DFT results

Experimentally, bulk CdTe (F-43m) has a band gap of 1.47 eV (direct). sX-LDA gives CdTe (001) (Pnma, orthorhombic) (t_film = 15.3 Å) a calculated band-gap energy of 1.6 eV.